Calculations on the etch step CHF3(g) → CF2 (near the surface, with no covalent bond to it) + F (on 1 Hf) + H (on 1 O) (CHF3 breaking its C-F bond) on adsorbate-free m-HfO2(-111) (1.31 nm² cell) with RPBE//r2SCAN+rVV10 (remark: not checked against measurements; a lower path may exist) yield an intrinsic barrier from the adsorbed state of 0.92 eV, a saddle-point energy relative to the separated reactants of 1.04 eV, a reverse barrier of 0.20 eV and an overall activation energy, taken as the largest climb from any state to a later one of 1.04 eV.
With harmonic transition-state theory on rev-vdW-DF2, we obtain for the reaction TiI* → Ti* + I* on Si-terminated TiSi(210) (axes b < c < a) (remark: this method missed its lab check on barriers) a log10 of the forward rate coefficient in s⁻¹ at 200 °C of 2.1, a log10 of the forward rate coefficient in s⁻¹ at 300 °C of 3.8, a log10 of the forward rate coefficient in s⁻¹ at 400 °C of 5.1 and a log10(k_rev/s⁻¹) at 300 °C, per site at unit coverages of 12.6.
With HSE, we obtain for substitutional boron on the silicon site adjacent to substitutional boron on the silicon site in alpha-quartz SiO2 in No. 154 (charge -1, spin 1/2, about C1 symmetry, nucleus: B with 4 O at 1.43 to 1.59 Å, part of the defect, 1.59 Å from the atom with the most spin) a ¹¹B quadrupolar coupling constant CQ of 1.13 MHz, a η of 0.22, a Voronoi atomic spin population ρ of -0.011 electrons, a spin-up minus spin-down s occupation in the atom's PAW sphere of -0.004 electrons and a p-orbital spin population in the atom's PAW sphere of -0.012 electrons.
Calculations on the gas-phase reaction Mo(PhEt)2 → Mo(PhEt) + PhEt (PhEt: ethylbenzene) with a collision-limit estimate on ωB97M(2)//PBE0-D3(BJ) (remark: not checked against measurements) yield an upper limit of log10 k∞ (k∞ in s⁻¹) at 200 °C of -22.2, an upper limit of log10 k∞ (k∞ in s⁻¹) at 300 °C of -14.7 and an upper limit of log10 k∞ (k∞ in s⁻¹) at 400 °C of -9.4.
With HSE06 (relaxed in HSE06), we obtain for F on O's site in amorphous In-Ga oxide (In:Ga = 3:1) (at an O site originally bonded to Ga at 1.95 Å, In at 2.14 Å, In at 2.26 Å, In at 2.45 Å) (remark: a learned potential made the glass; not checked against measurements; one site in one model) an energy of reaction of ½F2 with the oxygen vacancy of charge 0 to give a filled site of charge +1 (Fermi level at the bottom of the conduction band, negative if energetically favourable) of -4.59 eV and an energy of reaction of ½F2 with the oxygen vacancy of charge +2 to give a filled site of charge +1 (Fermi level at the bottom of the conduction band, negative if energetically favourable) of -4.29 eV.
With GGA-PBEsol, we obtain for coherently strained Ru on Zn(0001) (remark: the same calculation in r2SCAN+rVV10 missed its lab check on wetting) a differential formation energy per atom of monolayer 1, unstrained bulk metal reference (wetting if negative) of 1.14 eV, a ΔE per atom for adding monolayer 2 from unstrained bulk metal of 0.04 eV, a ΔE per atom for adding monolayer 3 from unstrained bulk metal of -0.02 eV, a difference in surface energy between the 1 ML-covered and clean substrate, film atoms referenced to the bulk metal of 3.14 J m⁻², an adsorption energy per atom of the first monolayer, free-atom reference (positive = exothermic) of 6.62 eV and an energy per atom to bury the first monolayer beneath the top substrate layer of -0.73 eV.
Calculations on the reaction TaNI* → TaN* + I* on N-terminated ε-TaN(10-11) with RPBE//rev-vdW-DF2 yield a transition-state energy relative to the adsorbed reactant of 0.37 eV.
Calculations on amorphous indium gallium zinc oxide (In:Ga:Zn = 2:1:3 in atomic ratio) with interstitial hydrogen (charge -1, as a hydroxyl whose O is bonded to In at 2.20 Å, In at 2.20 Å, In at 2.48 Å, with the next O 2.35 Å from H) with r²SCAN (remark: a learned potential made the glass; this method's wavenumbers just missed their lab check) yield a ν_O-H (harmonic) of 3723 cm^-1, a r(O–H) of 0.967 Å and a Bader charge of H of 0.55 e.
Calculations on the gas-phase reaction AlH(CH3)I → Al(CH3)I + H with ωB97M-V//PBE0-D3(BJ) (remark: not checked against measurements) yield a molar reaction enthalpy at 298 K of 350.9 kJ/mol.
With r²SCAN, we obtain for a Zn atom (bonded to 4 O and 1 H; to 4 O without the defect; 1.65 Å from the defect) at an O vacancy holding two H (charge 0; as two H on metals; the missing O was bonded to 1 Ga and 2 Zn; nearest metals Zn at 1.5 Å, Zn at 2.7 Å, Zn at 2.8 Å, Zn at 3.5 Å and Ga at 3.5 Å) in amorphous-phase InGaZnO4 (remark: not checked against measurements; a learned potential made the glass; the structure isn't a minimum in HSE06; includes a lasting rearrangement of the glass; with the core hole its sign may differ) an initial-state Zn 1s binding energy relative to the average for zinc in the defect-free film of -0.04 eV and a Zn 1s binding energy shift without final-state effects, relative to the same atom in the absence of the defect of 0.07 eV.
With PBEsol on r2SCAN geometries, we obtain for the extrinsic stacking fault (ESF) on (0001) in hexagonal GaP in No. 186 (remark: not checked against measurements) a planar fault energy of -66.1 mJ/m².
Calculations on substitutional titanium on the zinc site in wurtzite ZnO (charge +2, no free-carrier scattering, 1e20 defects/cm³) with r2SCAN + T-matrix and Boltzmann transport (remark: this method missed its lab check on dopants that give free carriers; the defect's scattering is probably a little low; the longest shear waves are probably too slow) yield a defect contribution to the mean phonon scattering rate at 0.5 THz of 0.037 ns⁻¹ and a defect contribution to the mean phonon scattering rate at 1 THz of 0.34 ns⁻¹.